Calculated properties

| formula | space group | system | theory | result | experimental value |
|---|---|---|---|---|---|
| CoPt2Cu | P4/mmm | - | DFT (PBEsol) | bulk modulus 239 GPa | - |
| Al₆Si₅ | R3̄c, No. 167 | - | r2SCANh | computed energy gap 1.16 eV | - |
| AsSeCl | P3m1, No. 156 | - | GLLB-SC | computed minimum direct energy gap 2.129 eV | - |
| MnCo₅Sb | P4/mmm, No. 123 | - | DFT (PBEsol) | V/N 12.1 Å³/atom | - |
| rock-salt magnesium selenide | - | - | mBJ | computed energy gap 2.76 eV | MgSe (zinc blende, F-43m): band gap 4.05 eV (300 K) |
| Mg4PdCu | I422 | - | DFT (PBEsol) | bulk modulus 64 GPa | - |
| Ta₂Mo₂CN | P3̄m1, No. 164 | - | PBEsol+DMFT | largest paramagnetic-state d-shell local moment at long times 0.127 μB; instantaneous d-shell moment (maximum over sites) 1.778 μB; quasi-particle mass in units of the bare band mass 1.092 | - |
| RuIn₂ | Fddd, No. 70 | - | MS1 | electronic density of states near the Fermi level (within about 0.2 eV) 0.121 states/eV per atom | - |
| TiIrGe | P6̄m2, No. 187 | - | OFR2 | electronic density of states near the Fermi level (within about 0.2 eV) 0.671 states/eV per atom; ⟨vF⟩ 4.217 10⁵ m/s | - |
| RuCuAl6 | Cmmm | - | WC | electronic density of states near the Fermi level (within about 0.2 eV) 0.391 states/eV per atom | - |
| Hf₅Pt₃ | P4̄m2, No. 115 | +3% strain along [001], no Poisson relaxation | r2SCAN meta-GGA | mean NN distance 2.726 angstrom; minimum first-shell coordination distance d_min of Hf 2.641 angstrom; maximum first-shell bond length around hafnium 3.434 angstrom | - |
| SrAlF₆ | Fm3̄m, No. 225 | biaxially strained by +2.4% in the (001) plane | r2SCAN+D3(BJ) | electronic density of states near the Fermi level (within about 0.2 eV) 1.735 states/eV per atom | - |